Calculated properties

subsurface interstitial B under the Si-terminated PtSi(011) surface, axes b < a < c, 1.3 B atoms/nm², most stable site 2.37 to 4.73 Å deep; rev-vdW-DF2 (remark: this method missed its lab check on pure metals; a host atom moved far off its site; reference state: metastable, as a structure with a displaced host atom lies lower); E − E(B on surface): 0.79 eV